First-principles data

compound & space group & case & functional & remark & result \\
\hline
SrLa₂ON₂ & P3m1 & - & r2SCAN+rVV10 & - & net magnetic moment μ 0.00 μB per atom \\
C15 HfZn₂ & Fd3̄m & - & r2SCAN meta-GGA & - & mass density 10.64 g/cm3; energy above the convex hull of competing phases -42 meV/atom; cohesive energy (E_coh) 3.41 eV per atom; density of states at the Fermi level 0.43 per eV per atom \\
cesium silver bismuth iodide (Cs₂AgBiI₆) & I4/m & - & r2SCAN+rVV10 & without LO-TO splitting & highest-frequency Γ mode without LO–TO splitting 129 cm^-1 \\
MgB₅ & C2/m & - & r2SCAN meta-GGA & - & formation energy 0.05 eV per atom \\
lead bromochloride (PbBrCl) & Pnma & - & r2SCAN+rVV10 & - & mass density 6.13 g/cm3; energy above the convex hull of competing phases 37 meV/atom; cohesive energy (E_coh) 3.21 eV per atom \\
Tc2BeB & Amm2 & - & r2SCAN meta-GGA & - & mass density 8.80 g/cm3; energy above the convex hull of competing phases 96 meV/atom; cohesive energy (E_coh) 5.98 eV per atom; density of states at the Fermi level 0.53 per eV per atom \\
ZrCuSiP & P4/nmm & wavelength: 633, thickness: 10 & r2SCAN, for the best-conducting or the mean polarisation & - & lowest plasmon excitation energy (polarization-averaged or polarized along the best-conducting direction) 18.91 eV \\
Hf₂Re₃N₂ & I4/mmm & - & r2SCAN meta-GGA & - & average volume per atom 13.0 Å^3/atom \\
AlTeBr₃Cl₄ & R3 & - & r2SCAN+D4 & - & nuclear quadrupole resonance frequency of ⁷⁹Br 241.3 MHz \\
NaZnBN₂ & I4̄m2 & - & a calculation of effective masses (r2SCAN on HSE06's structure, without spin-orbit coupling) & - & direction-averaged hole mass 0.93 m₀; electron density-of-states effective mass 0.40 m₀; electron effective mass in the lightest direction 0.36 m₀; electron effective mass in the heaviest direction 0.53 m₀; interband spacing to the next-higher band at the electron band edge 3.26 eV; m*_DOS,h 2.67 m₀ \\
Cu₂In₃Si₆As₉ & P1 & - & HSE06 hybrid DFT & - & calculated bandgap 1.25 eV \\
GaAlN2 & P3m1 & temperature: 300 & Boltzmann equation in PET-MAD (on a structure that the potential relaxed and DFT didn't) & - & isotropic average of the lattice thermal conductivity κ_l at 300 K from MLP-based BTE calculations 110.7 W/m·K; BTE-calculated κ_latt in the direction of easiest heat flow at 300 K (ML interatomic potential) 135.6 W/m·K; LTC in the most thermally resistive direction at 300 K from the phonon Boltzmann equation with MLIP force constants 60.9 W/m·K; MLIP-based Boltzmann-transport lattice thermal conductivity anisotropy (highest/lowest direction) at 300 K 2.23; mean lattice contribution to the thermal conductivity at 300 K with all elements monoisotopic (Boltzmann equation, machine-learnt potential) 121.3 W/m·K; mode-averaged relative phonon linewidth ⟨Γ/ω⟩ (MLFF + BTE, 300 K) 0.2 % \\